{"compound": "Rb4Zr6BCl18", "space_group": "C2/m", "method": "r2SCAN+rVV10", "energy above hull [meV/atom]": 12, "cohesive energy [eV/atom]": 4.58, "density [g/cm³]": 3.25}